Computed values

compound & symmetry & system & theory & remark & result \\
\hline
Cu$_2$NiTaTi & P4/nmm & -3.6% (110) biaxial strain, out-of-plane dimension fixed & PBEsol & - & computed E$_{gap}$ 0.00 eV \\
Pt$_2$TiSe$_3$Te$_3$ & P3m1 & - & HSE06+D3(BJ) & - & volume per atom 21.7 Å^3/atom \\
FeN$_3$O$_3$Br & P6$_3$mc & pressurized to 1 GPa & LDA & - & computed direct band gap 1.164 eV \\
Mo3SSe5 & Cm & - & r2SCAN+D3(BJ) & - & d$_{min}$(Mo–first shell) 2.396 Å; maximum first-shell bond length around molybdenum 2.533 Å \\
Ni$_4$Pd$_3$Pt & Cm & ferromagnetic & PBEsol & - & electronic density of states near the Fermi level (within about 0.4 eV) 1.452 states/eV per atom; spin polarisation of the electronic states near the Fermi level -54.63 %; maximum site-projected spin moment 0.844 μB \\
GdRuGe2 & P21/m & - & PBEsol & - & ΔH$_f$ -0.66 eV per atom \\
Ti2SnSe6 & P-31m & +2.4% shear strain between [11-20] and [1-100] & rev-vdW-DF2 & - & electronic density of states near the Fermi level (within about 0.2 eV) 0.398 states/eV per atom; energy relative to the unstrained structure 1.010 meV/atom; σ$_{shear}$ 0.600 GPa \\
MoSn2S4Se2 & C2/m & +2% biaxial strain in the (001) plane, other dimensions held & r2SCAN+rVV10 & - & computed E$_{gap}$ 0.00 eV \\
InNiAuAg & P3m1 & - & PBEsol & - & electronic density of states near the Fermi level (within about 0.2 eV) 0.547 states/eV per atom; average v$_F$ 5.440 10⁵ m/s; G$_H$ 28.90 GPa; Young's modulus (Voigt–Reuss–Hill average) 80.49 GPa; C$_{11}$ 141.4 GPa; C$_{12}$ 106.3 GPa \\
Co$_4$VSc$_3$ & R$\bar{3}$m & keeping the Sc$_3$VRu$_4$ lattice & PBEsol & - & computed E$_{gap}$ 0.00 eV \\
Sr2TeCl2 & P-3m1 & - & r2SCAN+D3(BJ) & - & density 3.920 g/cm^3; mean nearest-neighbor separation 3.041 Å; lattice parameter a 4.780 Å; lattice parameter c 8.000 Å; average nearest-neighbor distance at the 7-coordinate Sr site 3.151 Å \\
AlFe$_7$ & I4/mmm & ε$_{biax}$ = +1.2% in the (001) plane & MEAM (force field) & - & volume per atom 12.1 Å^3/atom \\
GeBi$_2$Te$_4$ & R$\bar{3}$m & ε$_{biax}$ = +2% in the (10$\bar{1}$0) plane & r2SCAN+rVV10 & - & strain along the (10$\bar{1}$0) plane normal -1.072 % \\
Pb$_4$MgS$_3$Se$_2$ & I4/mmm & - & HSE06 & - & ΔH$_f$ -0.72 eV per atom \\
LaTiAl2O6 & P-3m1 & - & MS0 & doubtful: it includes the strain energy of another functional's geometry & ΔH$_f$ -3.10 eV per atom \\
In$_5$La$_4$Te$_{13}$ & Pbam & - & SevenNet-0 (machine-learned potential) & - & lowest optical phonon frequency at Γ (imaginary shown as negative) -28.81 cm-1 \\
PtRuF6 & P312 & - & optPBE-vdW & doubtful: it includes the strain energy of another functional's geometry & ΔH$_f$ -1.47 eV per atom \\
face-centered cubic Ar & - & - & rVV10 & doubtful & directionally averaged hole effective mass (harmonic mean) 2.316 mₑ \\
InTi$_4$N$_3$ & P6$_3$/mmc & - & AM05 & doubtful: it includes the strain energy of another functional's geometry & ΔH$_f$ -1.69 eV per atom \\
C$_{18}$H$_4$Br$_4$N$_4$S$_4$ & P$\bar{1}$ & - & rVV10 & - & ΔH$_f$ 0.04 eV per atom \\
C$_{48}$H$_{20}$Cl$_4$ & P$\bar{1}$ & pressurized to 4 GPa & rVV10 & doubtful: the cell isn't fully relaxed & lowest optical phonon frequency at Γ (imaginary shown as negative) 49.27 cm-1 \\
NbMoNi3Al3 & Pmm2 & - & MACE-MPA-0 (machine-learned potential) & - & volume per atom 13.4 Å^3/atom \\
Pt$_3$Pd$_2$Co$_3$ & P3m1 & - & HSE06 & - & computed E$_{gap}$ 0.00 eV \\
PbSiO4 & F-43m & - & HSE06 & without LO-TO splitting & highest phonon wavenumber at q = 0 (without LO–TO splitting) 1074 cm-1 \\